Calculations on Ba4 O10 Zr3 [I4/mmm, no. 139] with HSE06 hybrid DFT yield a calculated energy band gap of 4.69 eV.
With r²SCAN+rVV10, we obtain for a (101)-oriented Pb1 Tb2 Te4 surface [Pnma, no. 62] a surface energy of 0.58 J/m².
With derived from a search for surface states (r²SCAN), we obtain for tetragonal Ruddlesden-Popper Sr3Hf2O7 a fraction of the bulk semilocal band gap retained at the surface of 90 %.
With DD-RSH-CAM with spin-orbit coupling, we obtain for As2 Se2 Te1 [C2/m, no. 12] a calculated energy band gap of 1.03 eV. In experiments on As2 Se2 Te1 (amorphous), the optical gap is 1.01 eV (optical absorption edge).
With r2SCAN meta-GGA, we obtain for Cd2 In1 Li1 Se4 [Cm, no. 8] a magnetization M of 0.00 μB/atom.
Calculations on Ca1 Pt1 Sn1 [Pnma, no. 62] with r2SCAN meta-GGA yield a density of 8.75 g/cm^3, an energy above the convex hull of competing phases of -81 meV/atom, a cohesive energy (E_coh) of 4.68 eV atom⁻¹ and a D(EF) of 0.38 per eV per atom.
Calculations on Ir in dilute solid solution in theta-TaN [P-6m2, no. 187] with r2SCAN meta-GGA yield a solution energy of Ir on the Ta site of 3.56 eV, a heat of solution of iridium on the tantalum sublattice at the solubility limit of 4.04 eV and a relaxation volume of Ir on the Ta site of 0.8 Å^3.
Calculations on Y3ZrO [Pm-3m] with r2SCAN meta-GGA yield an elongation of the Wulff polyhedron of 1, a flatness of the Wulff construction of 1, an average surface energy of the equilibrium crystal shape of 1.153 J/m² and an E_form (5 nm NP) of -0.949 eV atom⁻¹.